Calculated properties

- ordered In₀.₄Ga₀.₂Al₀.₄N [R3m]: DFT-LDA mean electron mass 0.15 m_e
- WMoSSe3 [P3m1], -1.5% biaxial strain in the (0001) plane: PBE+D3(BJ) mean electron mass 0.46 m_e
- Y₂STe₂ [P6̄m2]: GGA-PBE mean electron mass 0.84 m_e
- ordered Hf₀.₇₅Zr₀.₂₅O₂ [Amm2], -1.6% uniaxial deformation along [100]: GGA-PBE mean electron mass 0.87 m_e